First-principles data

WNiIrRh (I-4m2) by DFT-PBEsol -> bulk modulus B 323 GPa
Ta2CB (P-3m1) by DFT-PBEsol -> bulk modulus B 271 GPa
MoHf4 (I4/m) by DFT-PBEsol -> bulk modulus B 118 GPa
Sr3As2P (P-62m) by PET-OMAD-S (machine-learned potential) -> bulk modulus B 43 GPa
Al4NbTi3 (C2/m) by PET-OMAD-S (machine-learned potential) -> bulk modulus B 113 GPa
Mg2Sc3TiC2Sn2 (Fmmm) by SevenNet-0 (machine-learned potential) -> bulk modulus B 110 GPa
GaPt2Mg (P4/mmm) by DFT-HSE06 -> bulk modulus B 169 GPa
ScAgCuZn (F-43m) by DFT-HSE06 -> bulk modulus B 92 GPa
Mo3Ta (P4/mmm) by PET-OMAD-S (machine-learned potential) -> bulk modulus B 239 GPa
ZnNiCo2N (P4/mmm) by DFT-PBEsol -> bulk modulus B 225 GPa
Ga3MgBa (I-4m2) by DFT-PBEsol -> bulk modulus B 48 GPa
ordered W2Al0.25Ga0.75 (Immm) by DFT-PBEsol -> bulk modulus B 235 GPa